DFT results

Crystal & Symmetry & System & Functional & Remark & Result \\
\hline
SiC & P63mc & Mg_Si at the C-core 30° Shockley partial in the basal plane, 4H polytype, Burgers vector 1/3⟨1-100⟩, line along ⟨11-20⟩, glide plane (0001), core structure: glide set, with its core atoms paired along the line, one defect per 12.3 Å of line & r²SCAN & - & shortest bond length of Mg at the dislocation core in the -1 charge state 2.07 angstrom; net atomic charge of Mg at the dislocation core from Löwdin population analysis, charge state -1 1.55 e; Hirshfeld magnetic moment of Mg at the dislocation core in charge state -1 0.05 μ_B; lowest-energy site to core center distance (q = -1) 1.5 angstrom; excess Voronoi volume of its most stable site in the clean dislocation core, for charge state -1 11.6 % \\
an extra Mg atom in amorphous Y2O3 & - & charge 0, mean over cells' lowest sites & r²SCAN & this method missed its lab check; a learned potential made the glass; charge or spin leaves the guest in some cells & nearest-neighbor distance of Mg 1.96 angstrom \\